Calculated properties

* tetragonal Cr3FeIr12 in #123: r²SCAN EFG Vzz (Fe) -0.64 ×10²¹ V/m², quadrupole asymmetry parameter for iron 0.00
* triclinic C6H26N4O10S2 in #2: r²SCAN+rVV10 me* 1.40 m_e
* orthorhombic LaNi2Al5 in #71: r²SCAN stiffness coefficient c11 195 GPa, stiffness coefficient c12 72.3 GPa, stiffness coefficient c13 40.9 GPa, stiffness coefficient c22 189 GPa, stiffness coefficient c23 73.6 GPa, stiffness coefficient c33 165 GPa
* rhombohedral Sc2HfC2 in #166: r²SCAN (remark: elastically unstable) stiffness coefficient c11 288 GPa, stiffness coefficient c12 69.5 GPa, stiffness coefficient c13 20.4 GPa, stiffness coefficient c33 178 GPa, stiffness coefficient c44 -7.7 GPa, stiffness coefficient c14 -3.3 GPa
* wurtzite AlAs in P63mc: r²SCAN theoretical direct band gap deformation potential ∂Eg,dir/∂ln V -3.76 eV, inverse volume compressibility 75.8 GPa [lab value: AlAs (zincblende, F-43m): bulk modulus = 77 GPa]
* orthorhombic HfCoB3 in #63: r²SCAN stiffness coefficient c44 198 GPa, stiffness coefficient c55 221 GPa, stiffness coefficient c66 215 GPa
* BaSrInSbO6 in F-43m: r²SCAN bulk modulus divided by modulus of rigidity 1.74, longitudinal wave velocity 6.36 km/s, S-wave velocity VS 3.63 km/s, average elastic wave velocity vm 4.03 km/s, ΘD 499 K, κph,min 1.3 W m-1 K-1
* monoclinic ZrRh2Pt8 in #12: r²SCAN ωp 3.64 eV, RMS Fermi velocity 2.78 ×10⁵ m/s, bulk resistivity × electron mean free path 11.9 ×10⁻¹⁶ Ω m², minimum unscreened plasma frequency 3.26 eV, largest intraband plasma frequency 4.05 eV, product of resistivity and electron mean free path along the most favourable axis 9.65 ×10⁻¹⁶ Ω m²
* BaSrPd2Al4 in Amm2: r²SCAN interband contribution to ε2 at 3 eV 8.3, interband contribution to ε2 at 5 eV 4.7
* orthorhombic Ba3Pt2Bi3 in #63: r²SCAN+rVV10 Bi 6p orbital occupancy per atom 4.0, bismuth 6p band centre (filled states only, Fermi level at zero) -2.39 eV
* triclinic C12H26Br2N2O2 in #2: r²SCAN+rVV10 stiffness coefficient c45 -1.7 GPa, stiffness coefficient c46 1.9 GPa, stiffness coefficient c56 1.3 GPa
* tetragonal Ca2Pd5Zn2In in #127: r²SCAN L* value 78, CIELAB red-green coordinate a* 8, CIELAB b* -1, CIELAB chroma C* 8
* trigonal TlCoOsO6 in #149: r²SCAN+U atomic volume 11.7 Å³ per atom
* rhombohedral Ca2Ni3Ge in #166: r²SCAN heat of formation -0.31 eV/atom
* trigonal Pu2H2I3Br in #156: r²SCAN+rVV10 Pu–H nearest-neighbor distance 2.33 Å, Pu–Br nearest-neighbor distance 3.00 Å, H–I nearest-neighbor distance 3.16 Å, Pu–I nearest-neighbor distance 3.18 Å
* orthorhombic Ag2PSe3 in #19: r²SCAN me* 0.65 m_e
* orthorhombic BaAg2ScSe4 in #23: r²SCAN+rVV10 EFG Vzz (Ag) -7.82 ×10²¹ V/m², quadrupole asymmetry parameter for silver 0.84, EFG Vzz (Ba) -2.86 ×10²¹ V/m², quadrupole asymmetry parameter for barium 0.26, absolute value of eQV_zz/h at the barium nucleus 16.3 MHz, maximum barium nuclear quadrupole resonance (NQR) frequency 8.26 MHz
* orthorhombic MnRh2As in #71: r²SCAN magnetisation μ0M 0.89 T, electron spin polarisation at εF 40 %
* Bi2ZnZrO6 in R3: r²SCAN electron effective mass in the ab plane 0.75 m_e, me*[001] 0.58 m_e
* CaIrPtSi2 in I-4m2: r²SCAN heat of formation -0.98 eV/atom
* rhombohedral Ba2SrZn9 in #166: r²SCAN interband contribution to ε2 at 0.5 eV 72, interband contribution to ε2 at 0.75 eV 41, interband contribution to ε2 at 1 eV 28, interband contribution to ε2 at 1.25 eV 23, interband contribution to ε2 at 1.5 eV 21, interband contribution to ε2 at 2 eV 18
* monoclinic C6H6AgLiN4 in #14: r²SCAN+rVV10 stiffness coefficient c11 22.5 GPa, stiffness coefficient c12 15.2 GPa, stiffness coefficient c13 7.5 GPa, stiffness coefficient c22 26.7 GPa, stiffness coefficient c23 5.7 GPa, stiffness coefficient c33 12.1 GPa
* Pd2PTe2 in P63/mmc: r²SCAN+rVV10 N(EF) with SOC 0.53 per eV per atom
* tetragonal MgPd12Pt3 in #123: r²SCAN total magnetic moment per atom 0.23 μB per atom
* monoclinic NpP2O6F2 in #12: HSE06 theoretical E_gap 3.66 eV
* tetragonal Mo10Si5P in #97: r²SCAN dip position in the reflection spectrum 540 nm, reflectivity at the dip wavelength 53 %
* SrNi6Sn6 in Immm: r²SCAN EFG Vzz (Sr) -2.51 ×10²¹ V/m², quadrupole asymmetry parameter for strontium 0.14, absolute value of eQV_zz/h at the strontium nucleus 18.5 MHz, maximum strontium nuclear quadrupole resonance (NQR) frequency 3.07 MHz
* triclinic Ag7AlF12 in #2: r²SCAN average Bader volume of Ag 17.3 Å^3, average Bader volume of Al 3.0 Å^3, average Bader volume of F 12.3 Å^3
* cubic SrSiF6 in #225: r²SCAN average Bader volume of Sr 17.8 Å^3, average Bader volume of Si 2.3 Å^3, average Bader volume of F 16.1 Å^3
* rhombohedral PtAgBi6 in #148: r²SCAN+rVV10 Pt–Bi nearest-neighbor distance 2.77 Å, Ag–Bi nearest-neighbor distance 2.92 Å
* tetragonal La2Rh4ZnGe3 in #115: r²SCAN ρλ figure of merit along the worst transport axis 33.2 ×10⁻¹⁶ Ω m²
* SmCu4Ag in F-43m: r²SCAN shortest Cu–Cu bond length 2.49 Å, Cu–Ag nearest-neighbor distance 2.96 Å, Sm–Cu nearest-neighbor distance 2.96 Å